First-principles data

formula  symmetry  method  ΔEf [eV per atom]
CaMo₃F₂₀  P1̄, no. 2  r2SCAN+U+rVV10  -2.74
ThCoNiGa₂  P4/nmm, no. 129  DFT (r2SCAN)  -0.50
Sn₇GeW₈O₃₃  P1, no. 1  r2SCAN+U  -1.96
CaNi₂O₄  Fddd, no. 70  hybrid DFT (HSE06)  -1.61
Ru3Zn  Pbcm  DFT (r2SCAN)  0.06
Sc₃GeN₃  P4/mmm, no. 123  DFT (r2SCAN)  -1.61
Li4Ge  I4/m  r2SCAN+rVV10  -0.32
CaMgPt6  Fm-3m  DFT (r2SCAN)  -0.61
Sr₃CuO₂(O₂)₂  P2₁/c, no. 14  r2SCAN+U+rVV10  -2.10
BaScS2  R-3m  DFT (r2SCAN)  -2.17
Sc₂Ti₃Ge₃  P6₃/mcm, no. 193  DFT (r2SCAN)  -0.68
AlSiS₃  C2/m, no. 12  optB86b-vdW  -0.87
Mg₁₅GaSi₁₅BAs₃₂  P1, no. 1  r2SCANh  -0.39
Mg₁₁BeSnSi₁₁As₂₄  P1, no. 1  r2SCANh  -0.41
La₂MgSiO₆  R3̄, no. 148  r2SCAN+U  -3.53
Ba₁₃Ta₁₆O₄₈  P6̄m2, no. 187  DFT (r2SCAN)  -3.08